{"formula": "TiWCo₆", "sg": "P4/mmm, tetragonal", "xc": "DFT (r2SCAN)", "magnetic moment per atom [μB per atom]": 0.46}
{"formula": "Ti₃WN₅", "sg": "R3m, rhombohedral", "xc": "DFT (r2SCAN)", "magnetic moment per atom [μB per atom]": 0.00}
{"formula": "ZrIr", "sg": "P21/m", "xc": "DFT (r2SCAN)", "magnetic moment per atom [μB per atom]": 0.00}
{"formula": "Be3As2", "sg": "I-42d", "xc": "hybrid DFT (HSE06)", "magnetic moment per atom [μB per atom]": 0.00}
{"formula": "Cs₂C₂O₄", "sg": "Pbam, orthorhombic", "xc": "r2SCAN+rVV10", "magnetic moment per atom [μB per atom]": 0.00}
{"formula": "Zr₂₁S₈", "sg": "I4/m, tetragonal", "xc": "DFT (r2SCAN)", "magnetic moment per atom [μB per atom]": 0.00}
{"formula": "Gd₃SiO₅N", "sg": "Cmc2₁, orthorhombic", "xc": "DFT (r2SCAN)", "magnetic moment per atom [μB per atom]": 0.00}
{"formula": "Zr2TiTe2", "sg": "I4/mmm", "xc": "r2SCAN+rVV10", "magnetic moment per atom [μB per atom]": 0.00}
{"formula": "FeNi₇N", "sg": "P1, triclinic", "xc": "DFT (r2SCAN)", "remark": "the magnetic order is undecided", "magnetic moment per atom [μB per atom]": 0.00}
{"formula": "La₃ZnAlO₇", "sg": "P6₃, hexagonal", "xc": "DFT (r2SCAN)", "magnetic moment per atom [μB per atom]": 0.00}
{"formula": "Ti₆Ta₃Au₄C₆H", "sg": "R3m, rhombohedral", "xc": "DFT (r2SCAN)", "magnetic moment per atom [μB per atom]": 0.00}
{"formula": "Cu₅Sn₂S₇", "sg": "C2, monoclinic", "xc": "DFT (r2SCAN)", "magnetic moment per atom [μB per atom]": 0.00}
{"formula": "Rb₈Hg₂Al₅VTe₁₆", "sg": "P4̄2m, tetragonal", "xc": "r2SCAN+rVV10", "magnetic moment per atom [μB per atom]": 0.00}
{"formula": "Sc₂Zr₇N₁₀", "sg": "Cmcm, orthorhombic", "xc": "DFT (r2SCAN)", "magnetic moment per atom [μB per atom]": 0.00}
{"formula": "CsNd₃Te₄", "sg": "P6₃/mmc, hexagonal", "xc": "r2SCAN+rVV10", "remark": "4f moments left out", "magnetic moment per atom [μB per atom]": 0.00}
{"formula": "Nb₄Mo₁₀P₇S₁₄", "sg": "P6₃, hexagonal", "xc": "r2SCAN+rVV10", "magnetic moment per atom [μB per atom]": 0.00}
{"formula": "Ag₂CdGeSe₄", "sg": "Pmn2₁, orthorhombic", "xc": "r2SCAN+rVV10", "magnetic moment per atom [μB per atom]": 0.00}
{"formula": "Mg2CdZn7Te2O16", "sg": "C2221", "xc": "hybrid DFT (HSE06)", "magnetic moment per atom [μB per atom]": 0.00}
{"formula": "Sc3Cu4Au", "sg": "P4/mmm", "xc": "DFT (r2SCAN)", "magnetic moment per atom [μB per atom]": 0.00}
{"formula": "YZr₁₅O₁₂N₁₃", "sg": "R3, rhombohedral", "xc": "DFT (r2SCAN)", "magnetic moment per atom [μB per atom]": 0.00}
{"formula": "orthorhombic SiP₂", "sg": "Pnma, orthorhombic", "xc": "DFT (r2SCAN)", "magnetic moment per atom [μB per atom]": 0.00}
{"formula": "Ga₃AlN₄", "sg": "Pm, monoclinic", "xc": "DFT (r2SCAN)", "magnetic moment per atom [μB per atom]": 0.00}
{"formula": "Ga2OSe2", "sg": "R-3m", "xc": "rev-vdW-DF2", "magnetic moment per atom [μB per atom]": 0.00}
{"formula": "Cu16Ta3Nb12WO48", "sg": "Cm", "xc": "DFT (r2SCAN)", "remark": "the magnetic order is undecided", "magnetic moment per atom [μB per atom]": 0.01}